DFT results

GaVMo3S8 (space group R3m)
functional: DFT-r2SCAN
electron mass (in the ab plane): 3.7 m_e
electron mass (along c): 16 m_e

CeMgN2 (space group Pnma, no. 62)
functional: DFT-r2SCAN
electron mass (along b): 4.7 m_e
electron mass (along c): 35 m_e

Sr3Y2UP6 (space group C2/m, no. 12)
functional: r²SCAN+rVV10
electron mass (along b): 7.8 m_e
electron mass (at 5° from a): 10 m_e
electron mass (at 5° from the normal to the ab plane): 12 m_e

C12H22CdCl2N4S2 (space group P-1)
functional: r²SCAN+rVV10
electron mass (at 21° from a): 1.7 m_e
electron mass (at 19° from b): 3.8 m_e
electron mass (normal to the ab plane): 45 m_e

Na2ReN3 (space group Cmc21, no. 36)
functional: DFT-r2SCAN
electron mass (along c): 1.4 m_e
electron mass (along b): 2.6 m_e
electron mass (along a): 24 m_e

Tl2BeSnTe4 (space group I-42m, no. 121)
functional: r²SCAN+rVV10
electron mass (in the ab plane): 0.32 m_e
electron mass (along c): 0.33 m_e

KScSeS (space group R3m, no. 160)
functional: DFT-r2SCAN
electron mass (in the ab plane): 0.65 m_e
electron mass (along c): 1.2 m_e

C18H14Cl2PdS2 (space group P-1, no. 2)
functional: r²SCAN+rVV10
electron mass (at 9° from [101]): 11 m_e
electron mass (at 17° from [1−1−1]): 19 m_e
electron mass (at 11° from [11−1]): 40 m_e